Calculated properties

We ran rev-vdW-DF2 on the CH3C(CH3)N adsorbate on an ε-TaN(10-11) slab with N termination and found that its minimum bond length from adsorbed-species carbon to surface tantalum is 2.36 Å, its minimum bond length from adsorbed-species nitrogen to surface tantalum is 2.09 Å, its d(C–C) in the adsorbate is 1.51 Å and its C–N bond length in the adsorbate is 1.40 Å. When a nitrogen–silicon divacancy (VN–VSi) in β-Si3N4 (space group P63/m) (charge +1, spin 1, on the N site with 3 Si at a mean 1.73 Å, about C1 symmetry, nucleus: N with 2 Si at 1.71 to 1.72 Å, 3.02 Å from the atom with the most spin) is calculated with DD-PBE0 on HSE06 geometries, the ¹⁴N isotropic hyperfine coupling constant is 17.6 MHz, the b(¹⁴N) in A∥ = a + 2b is 18.5 MHz, the ¹⁴N NQCC is 4.57 MHz and the N↑ − N↓ in the atom's Voronoi cell is 0.782 electrons. When a •Si≡C3 center with H added close to the interface of SiO2 with (1-100)-oriented 4H-SiC (d = 0.4 Å into 4H-SiC from interface 2) is calculated with HISS (remark: one site in one model; a lower structure may be missing; the defect moves or rebonds away from this site; the same calculation in HSE06 missed its lab check), the E(+1/0) − E_V in terms of the 4H-SiC valence band edge is 0.55 eV. We ran ωB97X-D3(BJ) on a reaction intermediate of WO2Cl2 + BH3 → WH(O)2Cl + BH2Cl (ligand exchange, gas phase) (singlet, whose only reacting bonds are the old W-Cl and the new W-H, off the path) and found that its d(B–Cl) for the bond formed by the reaction is 4.24 Å and its B-Cl MBO (bond formed on reaction) is 0.00. When SF6 on an otherwise clean Ir(111) surface (adsorbed without dissociation, 0.98/nm²) is calculated with r2SCAN+rVV10 (remark: at best metastable, as a reacted form is lower in r2SCAN+rVV10), the deformation energy of the substrate is 0.00 eV, the adsorbate contribution to the deformation energy is 0.00 eV, the interaction energy between the deformed adsorbate and the deformed surface is -0.31 eV and the dispersion component of the adsorption energy from the nonlocal correlation functional is -0.26 eV. We ran ωB97M-V//ωB97X-D3(BJ) on the gas-phase dissociation Te(NHMe)2⁺ → Te(NHMe)⁺ + NHMe (remark: not checked against measurements; a ground state's spin is unsure; spin-contaminated) and found that its ΔE_diss(0 K) is 2.35 eV. We ran rev-vdW-DF2 on the reaction Mo(CH2CHCH2)Cp(CO)2(g) + 1/8 (CH3)3CNH2(g) → Mo(s) + 11/4 CH3CCH(g) + 1/8 CH3CN(g) + 2 CO(g) (remark: this method missed its lab check, putting depositions too far uphill) and found that its ΔE_el for the reaction is 6.40 eV, its thermodynamic driving force as ΔG of reaction at 200 °C, each gas at 1 bar is 3.00 eV, its thermodynamic driving force as ΔG of reaction at 300 °C, each gas at 1 bar is 2.36 eV and its thermodynamic driving force as ΔG of reaction at 400 °C, each gas at 1 bar is 1.72 eV. When wurtzite AlN with B on 16.7% of the cation sites, with the dopants confined to every second basal plane (stress-free, Al40B8N48 cell) is calculated with r2SCAN+rVV10, the ε_⊥(0) relative to c at fixed strain is 8.98 and the static dielectric constant along c at fixed strain is 9.55. We ran optB88-vdW//rev-vdW-DF2 on the 1:2:6 reaction of gaseous TiBr4, SiCl4 and H2 yielding one formula unit of solid TiSi2 plus 4 HBr(g) and 8 HCl(g) (remark: this method missed its lab check, putting depositions too far uphill) and found that its ΔE_el for the reaction is 9.98 eV, its thermodynamic driving force as ΔG of reaction at 200 °C, each gas at 1 bar is 7.65 eV, its thermodynamic driving force as ΔG of reaction at 300 °C, each gas at 1 bar is 7.17 eV and its thermodynamic driving force as ΔG of reaction at 400 °C, each gas at 1 bar is 6.70 eV. We ran RPBE//r2SCAN+rVV10 on the reaction H* + Br* → HBr(g) (recombinative desorption) at the two atoms of one dimer (Si-H and Ge-Br) on otherwise clean silicon (001)-(2×1) surface (slab model with a 2.36 nm² lateral cell) (remark: r2SCAN+rVV10 missed its lab check on barriers; a lower path may exist; no saddle was found) and found that its activation energy barrier (E_a) is 1.84 eV. When Ti adatom, S side, on free-standing monolayer Janus 2H-WSSe is calculated with HSE, the maximum stable defect charge q_max is 2 e and the q_min (stable charge states) is 0.00 e. We ran PBEsol (partly with r2SCAN force constants) + T-matrix and Boltzmann transport on a silicon interstitial (Si_i) in zincblende InP (charge state +2, free-carrier scattering neglected, defect concentration 1 × 10²⁰ cm⁻³) (remark: the same calculation in r2SCAN missed its lab check on dopants that give free carriers; the defect's scattering is probably a little low) and found that its mean phonon-defect scattering rate τ⁻¹ at a frequency of 0.5 THz is 0.014 ns⁻¹, its mean phonon-defect scattering rate τ⁻¹ at a frequency of 1 THz is 1.1 ns⁻¹, its mean phonon-defect scattering rate τ⁻¹ at a frequency of 1.5 THz is 36 ns⁻¹, its mean phonon-defect scattering rate τ⁻¹ at a frequency of 2 THz is 85 ns⁻¹ and its mean phonon-defect scattering rate τ⁻¹ at a frequency of 3 THz is 290 ns⁻¹. When TiO2:Ca (rutile, 1 Ca_Ti + 1 V_O in 12 f.u.) (lowest arrangement found, stress-free, space group Pm, the ideal rutile cell's axes a ≤ b, single domain at 0 K and fixed strain) is calculated with DFT-LDA (remark: the same calculation in r2SCAN+rVV10 missed its lab check; the rutile cell is partly reconstructed; the rutile cell can't hold a distortion that may lower it; functionals disagree on whether it's polar; the cell is polar, so this may be a frozen ferroelectric's response; undoped rutile TiO2 comes out much too soft), the large-signal permittivity along c over ±1 MV/cm is 169, the change in c-axis polarization on applying 1 MV/cm along c with the stiffer polarity is 11.23 μC/cm², the energy storage density at 1 MV/cm in the stiffer direction along the c axis is 4.95 J/cm³, the change in c-axis polarization on applying 1 MV/cm along c with the softer polarity is 18.55 μC/cm² and the energy storage density at 1 MV/cm in the softer direction along the c axis is 8.32 J/cm³. When Os(C5H5)2 (solid) (molecular crystal, space group Pnma, 4 formula units per primitive cell, hypothetical packing copied from the Ru analogue) is calculated with r2SCAN+rVV10//rev-vdW-DF2 (remark: the same calculation in rev-vdW-DF2 missed its lab check on differences between like compounds; melting and decomposition are ignored), the log10 of the vapor pressure in Pa at 25 °C is -2.0, the log10 of the vapor pressure in Pa at 50 °C is -0.7, the log10 of the vapor pressure in Pa at 100 °C is 1.3, the log10 of the vapor pressure in Pa at 150 °C is 2.8 and the sublimation temperature T_sub at a vapour pressure of 1 mmHg is 398 K. When Mo2As3 (space group C2/m) (r2SCAN structure, axes b < c < a) is calculated with GGA-PBEsol, the ρλ product (constant mean free path, from the direction-averaged conductivity) is 31.3 ×10⁻¹⁶ Ω m². We ran HSE on Ge on Ti's site in anatase TiO2 (space group I41/amd) (charge +1, spin 1/2, about Cs symmetry) and found that its net spin magnetization summed over all Ge sites is -0.01 electrons, its net spin magnetization summed over all O sites is 1.05 electrons and its net spin magnetization summed over all Ti sites is -0.04 electrons. When Cl atom transfer from adsorbed SiH3Cl to the Si-terminated NiSi2(111) surface, leaving SiH3* is calculated with harmonic transition-state theory on rev-vdW-DF2 (remark: this method missed its lab check on barriers), the log10 of the forward rate constant in s⁻¹ at 200 °C is 5.9, the log10 of the forward rate constant in s⁻¹ at 300 °C is 6.9, the log10 of the forward rate constant in s⁻¹ at 400 °C is 7.5, the log10 of the reverse rate constant in s⁻¹ at 300 °C, per site at unit coverages is -0.7 and the log10 of the reactive sticking coefficient at 300 °C is -5.8. We ran HSE on a Si dangling bond (backed by two Si and one Ge) with added H near the interface of HfO2/SiO2 on Si0.5Ge0.5(001) strained to Si (0.6 Å into the Si0.5Ge0.5 from interface 1, the upper (001) face of Si0.5Ge0.5 against SiO2) (remark: one site in one model; a lower structure may be missing; this method missed its lab check) and found that its binding energy (positive if bound) relative to interstitial H 6.7 Å into the Si0.5Ge0.5 (Fermi level at mid-gap of Si0.5Ge0.5) is 2.52 eV and its binding energy (positive if bound) relative to interstitial H 6.7 Å into the Si0.5Ge0.5 (Fermi level at the CBM of Si0.5Ge0.5) is 1.78 eV. We ran r2SCAN+rVV10 with HSE06 band edges on a titanium interstitial (Ti_i) in ZB InAs (Δμ_i = 0 for all elements, relative to the elemental phases) (remark: a lower state may be missing; not checked against measurements) and found that its E_form (E_F at midgap) is 0.33 eV and its most stable charge state with the Fermi level at midgap is 3 e. We ran RPBE//rev-vdW-DF2 on Rh(111) slab with a C2H5 adsorbate layer (slab area 1.01 × 10⁻¹⁴ cm² per cell) and found that its ΔE_f per adsorbate at 7.0 nm^-2 vs. CH4(g) and H2(g), mean is 2.21 eV, its ΔE_f per adsorbate at 7.9 nm^-2 vs. CH4(g) and H2(g), mean is 2.48 eV and its ΔE_f per adsorbate at 8.9 nm^-2 vs. CH4(g) and H2(g), mean is 2.77 eV. We ran r2SCAN + a Boltzmann size-effect model on Mo2CoB2 (space group Immm) ((111) surface orientation, in-plane transport direction orthogonal to [1-10], no grain boundaries, purely diffuse surface scattering) (remark: not checked against measurements; its bulk resistivity comes from a calculation that missed its lab check) and found that its ρ_film (5 nm, 295 K) is 39.4 μΩ-cm, its ρ_film (10 nm, 295 K) is 32.6 μΩ-cm and its ρ_film (20 nm, 295 K) is 29.1 μΩ-cm. When a platinum dopant on a carbon site (PtC) in 4H-SiC (4H, C(k) site, neutral charge state, defect concentration 1×10²⁰ cm⁻³) is calculated with r2SCAN + T-matrix and Boltzmann transport (remark: this method missed its lab check), the average inverse relaxation time for phonon-defect scattering at 2 THz (mass term only) is 5.1 ns⁻¹, the average inverse relaxation time for phonon-defect scattering at 3 THz (mass term only) is 68 ns⁻¹, the average inverse relaxation time for phonon-defect scattering at 4 THz (mass term only) is 840 ns⁻¹, the average inverse relaxation time for phonon-defect scattering at 6 THz (mass term only) is 140 ns⁻¹, the average inverse relaxation time for phonon-defect scattering at 8 THz (mass term only) is 62 ns⁻¹ and the average inverse relaxation time for phonon-defect scattering at 12 THz (mass term only) is 80 ns⁻¹. We ran ωB97X-D3(BJ) on the gas-phase ligand exchange TaBr5 + SiCl4 → TaBr4Cl + SiBrCl3 and found that its ΔS_r(T = 298 K, P = 1 bar) is 19.5 J/(mol K) and its zero-point energy correction to the reaction enthalpy is -0.2 kJ/mol. We ran LAK + Boltzmann transport on Al-terminated L12 Al3Sc(100) with a flat, clean surface (surface cell area 134 Å²) (remark: the same calculation in r2SCAN missed its lab check on pure metals) and found that its diffusivity of surface scattering, 1 - p (0 if perfectly specular) is 0.018, its excess resistivity × film thickness per surface, thick-film limit is 0.49 μΩ cm nm, its diffuse fraction (1 − p) for the unrelaxed atomic positions, 0 for mirror-like reflection is 0.021 and its thickness-normalized surface resistivity contribution, Δρ·t per surface, thick film, hypothetical perfectly diffuse surface is 26.88 μΩ cm nm.